Calculated properties

Q: What does HSE06+D3 give for Bi2TeSeS (space group C2/m, #12)?
A: The alloy formation enthalpy from the C2/m parent compounds Bi$_2$Te$_2$S and Bi$_2$Se$_2$S is 2.432 meV atom⁻¹.